With r²SCAN ΔSCF, we obtain for an O atom (of a hydroxyl; neighbours Ga at 1.84 Å (which has 4 O), Zn at 2.08 Å (4 O); H at 0.981 Å; 0.98 Å from the defect) at interstitial H (charge +1; as a hydroxyl; nearest metals Ga at 2.4 Å, Zn at 2.5 Å, Ga at 3.0 Å, Ga at 3.1 Å and Ga at 3.2 Å) in amorphous Ga-Zn oxide (Ga:Zn = 5:1) (remark: a learned potential made the glass; without the cell's charged background, about 0.2 eV higher per unit of positive charge) an O 1s core-level binding energy shift relative to the O average in the defect-free film of 1.66 eV.